DFT results

Task: estimate the QSGW result for Al2Hf2O7 [C2/m].
Answer: calculated minimum vertical band gap 6.635 eV

Task: estimate the rVV10 result for C3H6MoN2O6 [P2_1/m].
Answer: calculated minimum vertical band gap 2.527 eV